Computed values

compound & symmetry & case & method & result & observed \\
\hline
WMoSi4 & P21/m & neutral W vacancy, 24-atom cell & r²SCAN & DOS within ~0.4 eV of E$_F$ 0.089 states/eV per atom & - \\
chromium fluoride CrF$_3$ & R$\bar{3}$c & - & r²SCAN & maximum atom-resolved spin moment 2.863 μB & ordered moment = 3 μB (for Cr, 4.2 K) \\